Simulation summary

Within r2SCAN+rVV10, t-phase HfO<sub>2</sub> (space group P42/nmc) with 12.5 cation% Lu and 12.5 cation% Ta (0 GPa, Hf<sub>24</sub>Lu<sub>4</sub>Ta<sub>4</sub>O<sub>64</sub> quasirandom supercell, single configuration) (remark: this method missed its lab check) is found to have a relative energy with respect to the ferroelectric Pca2_1 phase of 38.5 meV per formula unit.
Within HSE06 ΔSCF on r2SCAN+rVV10 geometries, a Cl atom (bonded to Hf, and to Hf of the surface; one of 2 alike) of intact adsorbed HfCl4 on fluorinated monoclinic HfO<sub>2</sub>(001) with 7.6 × 10¹⁴ bridging F atoms/cm² (areal coverage of 0.95 per square nanometer) (remark: its lab check passed, but had no case like this; one of several forms of this termination; the surface is metastable, as it has a lower form) is found to have a binding energy E<sub>b</sub> of the chlorine 2p3/2 level with respect to the vacuum level of the surface without adsorbates (calibrated to one measured line) of 204.80 eV.
the reaction Ru(acac)2(CO)* → Ru(acac)(CO)* + acac* on Al-terminated RuAl(100) (acac: acetylacetonate) was studied in RPBE//rev-vdW-DF2 (remark: this method puts whole depositions too far uphill), where its ΔE of reaction with adsorbates at infinite separation equals -0.14 eV.
Within ωB97M-V/SMD//B3LYP-D4 with 12 explicit outer waters, [Co(C<sub>3</sub>H<sub>4</sub>N<sub>2</sub>)(H<sub>2</sub>O)<sub>5</sub>]³⁺(aq) ⇌ [Co(C<sub>3</sub>H<sub>3</sub>N<sub>2</sub>)(H<sub>2</sub>O)<sub>5</sub>]²⁺(aq) + H⁺(aq) (ligand, in any protonation state: imidazole) (remark: this method missed its lab check; the method's mean absolute error on like measurements is 1.6 log units; a ligand is largely a radical, so the oxidation state is only formal; a species may have a lower form) is found to have an acid dissociation constant (pKa) at 25 °C of -4.0 and a Δ<sub>r</sub>G° at 25 °C of -22.5 kJ mol⁻¹.
Within B2GP-PLYP-D3(BJ)//ωB97X-D3(BJ), the gas-phase dissociative electron attachment e⁻ + BCl3(PMe3) → BCl2(PMe3)⁻ + Cl (remark: not checked against measurements) is found to have a thermochemical threshold at 0 K of 4.46 eV.
the I_Zr defect 4.3 Å beneath the Si-terminated (021) surface of ZrSi<sub>2</sub> (axes c < a < b, I relaxes off the site) was studied in r2SCAN+rVV10 on rescaled rev-vdW-DF2 geometries (remark: the same calculation in rev-vdW-DF2 missed its lab check on pure metals), where its incorporation energy of I in place of Zr (I supplied by gaseous HI minus ½ H<sub>2</sub>, displaced atom going to crystalline Zr) equals 6.83 eV.
An O atom (neighbours Zn at 1.99 Å (which has 4 O), In at 2.05 Å (4 O), In at 2.12 Å (5 O), Zn at 2.12 Å (4 O); 3.0 Å from the defect) at an O vacancy (charge 0; the missing O was bonded to 1 In, 1 Ga and 1 Zn; nearest metals Ga at 1.6 Å, Zn at 1.6 Å, In at 2.0 Å, In at 3.5 Å and Ga at 3.6 Å) in amorphous phase of In-Ga-Zn-O with 2:1:2 cation stoichiometry (broadening of 1 eV, energy axis shifted so the ZnO peak matches experiment) was studied in r2SCAN with a full core hole (remark: not checked against measurements; a learned potential made the glass), where its oxygen K-edge photoabsorption cross section at peak 1 of 2 equals 0.80 Mb and its O K-edge absorption cross section at the 2nd of 2 peaks equals 0.74 Mb.
Within LDA on r2SCAN+rVV10 geometries, WZ GaN(0001) between B-terminated ZrB<sub>2</sub>(0001) plates with no voltage across them (idealized single-domain stack with sharp interfaces, film of 8 cation planes, its in-plane lattice imposed on ZrB<sub>2</sub> (AlB<sub>2</sub> prototype)) (remark: the same calculation in r2SCAN+rVV10 missed its lab check; sensitive to the k-mesh; a band edge is near the Fermi level in r2SCAN+rVV10, so carriers may spill into the film; includes any change in the interface's bonding) is found to have an electron barrier with polarization pointing away from the electrode minus that with it pointing toward the electrode of -1.22 eV.
A surface W atom (bonded to 10 W, and to F of the adsorbate; level with the adsorbate-free surface's top heavy atom; one of 5 alike) beside reacted SF6 (split into FS (on W) and 5 × F (on W)) on pristine tungsten (110) substrate (areal coverage of 0.88 per square nanometer) was studied in RPBE ΔSCF on r2SCAN+rVV10 geometries (remark: its lab check passed, but had no case like this; other products may be lower), where its W 4f7/2 BE (vs. E<sub>F</sub>, one-point calibration to experiment) equals 31.34 eV and its XPS chemical shift of W 4f7/2 from the substrate component equals -0.05 eV.
Interstitial W in wurtzite GaN (P63mc) (in its lowest form at each charge) was studied in DD-r2SCAN (remark: not checked against measurements), where its Ω<sub>rel</sub> for q = +4 with E<sub>F</sub> at the valence-band maximum equals 22.1 Å³, its trace of the relaxation volume tensor for q = +4, E<sub>F</sub> at the CBM equals 46.2 Å³, its dΔE_f/dε for (001) in-plane biaxial strain (positive in tension), q = +4, ε<sub>F</sub> = 0 at the VBM equals -597 meV/%, its rate of change of the formation energy with uniaxial-stress tensile strain along [100], q = +4, Fermi energy at the valence band edge, lowest value over orientations equals -214 meV/% and its formation energy change per unit tensile strain under [100] uniaxial stress, highest value over orientations, q = +4, E<sub>F</sub> at the valence band maximum equals -195 meV/%.
A Ge atom (bonded to 1 H at 1.52 Å and 3 Si at 2.41 to 2.42 Å; 0.6 Å into the Si0.75Ge0.25 from the interface) in a stack of SiO<sub>2</sub>/relaxed Si<sub>0.75</sub>Ge<sub>0.25</sub>(001) was studied in r2SCAN ΔSCF on HSE06 geometries (remark: atoms' shifts narrowly missed their lab check; one small model of the interface; the alloy is an ordered stand-in), where its ΔE<sub>B</sub>(Ge 2p) referenced to the average line position inside the Si<sub>0.75</sub>Ge<sub>0.25</sub> equals 0.21 eV.
Nb<sub>4</sub>O<sub>5</sub> (P4<sub>2</sub>/nmc, #137) was studied in optB88-vdW//rev-vdW-DF2 (remark: not checked against measurements; open d shells are described poorly without a U), where its Δ<sub>f</sub>H at T = 298 K, harmonic, referenced to Nb(s) + O<sub>2</sub>(g) at p(O<sub>2</sub>) = 1 bar equals -2.400 eV/atom.
An interstitial oxygen atom neighboring a platinum substitutional in Si (charge -1, spin 1/2, about Cs symmetry, nucleus: Si with 1 Pt at 2.29 Å and 3 Si at 2.32 to 2.40 Å, 2.29 Å from the atom with the most spin) was studied in PBEsol on HSE06 geometries (remark: not a gapped ground state in this method; sensitive to the k-mesh; rough, as it's sensitive to the k-mesh; the isotropic part lacks core polarization), where its A<sub>iso</sub>(²⁹Si) equals 6.15 MHz and its anisotropic ²⁹Si hyperfine constant b (A∥ = a + 2b) equals -0.19 MHz.
Within r2SCAN+rVV10, the ligand transfer F* + Hhfac → hfac* + HF, which hands hfac to a top Y atom (originally bonded to 8 F) on YF3(010) (1.66 nm² cell) (remark: not checked against measurements; the product has a lower form) is found to have an energy of the separated products relative to the separated reactants of 0.16 eV and a desorption energy of the volatile product of 0.86 eV.
Within harmonic transition-state theory on optB88-vdW//rev-vdW-DF2, the dissociation of adsorbed RuI into adsorbed Ru and I on Ru(0001) (remark: the same calculation in rev-vdW-DF2 missed its lab check on barriers; an earlier saddle may be higher) is found to have a lg(k<sub>rev</sub>/s⁻¹) at 300 °C, site-normalised, unit coverages of 7.9.
Within r2SCAN+rVV10//rev-vdW-DF2, titanium adatom layer on the Ti<sub>5</sub>Si<sub>3</sub>(0001) surface exposing both silicon and titanium (surface cell area 1.44 nm²) (remark: not checked against measurements; lies above a mixture of thinner and denser layers in rev-vdW-DF2; run without spin, with rev-vdW-DF2's change with spin added; the program warned about an electronic state) is found to have an E<sub>f</sub> per adsorbate at 12.5 nm⁻² (average, referenced to bulk Ti) of 0.11 eV.
Within hybrid DFT (HSE06), interstitial H near the Si(001)/Si<sub>4</sub>O<sub>5</sub>N<sub>2</sub> interface (0.9 Å into Si, measured from interface 2, 1 N bonds (q = +1), 1 Si bonds (q = -1)) (remark: one site in one model; shallow levels aren't counted; its depth differs with its charge) is found to have an equilibrium trap charge state with E<sub>F</sub> at E<sub>v</sub> of Si of 1 e and a stable charge state at the Si CBM of -1 e.
interfacial H in the Mo(110)/Ta-TaN(0001) coincidence interface (Ta-terminated TaN, WC structure type) (A = 1.05 nm² per solute, coincidence lattice of 15:14 surface meshes, azimuthal rotation 0.4°, TaN strained by 1.4% and -0.7%) was studied in DFT (r2SCAN) (remark: this method missed its lab check; an idealized interface, with no sites tried inside the TaN; the host has moments that may be an artifact), where its solute-induced change in the work of separation per solute atom in the Rice-Wang model, solute on the Mo side after fracture (negative = embrittling) equals -0.57 eV and its Δ(2γ_int), solute on the Mo fracture surface equals -0.09 J/m².
heavily doped SiGe (F-43m) with 0.926% substitution of Ge by C ([C] = 2.2×10²⁰ cm⁻³) (ordered alloy supercell, periodic charge-neutral doping, pristine r2SCAN lattice constants, SOC not included) was studied in DFT (r2SCAN) (remark: not checked against measurements), where its calculated intrinsic band gap of the host material equals 0.774 eV and its calculated eigenvalue gap between occupied and empty bands of the doped system on the k-mesh used equals 0.756 eV.
HN(CH<sub>3</sub>)<sub>2</sub> bound to the Si-terminated (210) face of TiSi (unit cell with b < c < a) was studied in rev-vdW-DF2, where its closest N(ads)–Ti(surf) contact equals 2.29 Å and its d_C–N of the adsorbed species equals 1.48 Å.
Within DFT (PBEsol), wurtzite-structure AlN with 8.33% of its cation sites occupied by Y ((0001) film, 0% biaxial strain, one Al<sub>44</sub>Y<sub>4</sub>N<sub>48</sub> SQS) (remark: not checked against measurements) is found to have a longitudinal sound velocity v<sub>33</sub>^D of 9.78 km s⁻¹.
Within HSE06 ΔSCF on r2SCAN geometries, hafnium-site rhodium in HfZrO<sub>4</sub> (Pc, #7) (polar orthorhombic phase, Hf and Zr in alternate (001) planes, charge -1, atom: O with 1 Hf at 2.02 Å and 2 Zr at 2.02 to 2.14 Å, 2.9 Å from the defect) (remark: such values missed their lab check) is found to have an O 1s BE shift referenced to the same crystallographic site in the pristine host of -0.72 eV and a ΔE<sub>B</sub>(O 1s) relative to the perfect-crystal O site average of -0.47 eV.
the [Co(H<sub>2</sub>P<sub>2</sub>O<sub>7</sub>)(H<sub>2</sub>O)<sub>4</sub>] species in an aqueous medium (octahedral, quartet, ligand bound by 2 phosphoryl O, protonated at phosphoryl O ×2; ligand, in any protonation state: pyrophosphate) was studied in ωB97M-V/SMD//B3LYP-D4 with no outer waters, where its Wiberg bond order from Co to the ligand's phosphoryl O equals 0.18, its smallest WBI between Co and a coordinated water molecule equals 0.15 and its largest Co–water Wiberg bond order equals 0.16.
H<sub>3</sub>PO<sub>4</sub>-assisted hydrolysis of the Si–O bond in the silicon oxynitride cluster model Si(NH<sub>2</sub>)(OH)<sub>2</sub>-OSiH<sub>3</sub> in aqueous solution (plus 3 explicit H2O, etchant conc. 1 M, proceeding associatively) was studied in ωB97M-V/SMD//B3LYP-D4 (remark: this method missed its lab check), where its E<sub>el</sub>(INT3, adduct) − E<sub>el</sub>(separated reactants) equals -64.7 kJ mol⁻¹, its E<sub>el</sub>(TS4, Si–O cleavage) − E<sub>el</sub>(separated reactants) equals -40.2 kJ mol⁻¹ and its electronic energy of the post-reactive complex measured from the reactants at infinite separation equals -53.2 kJ mol⁻¹.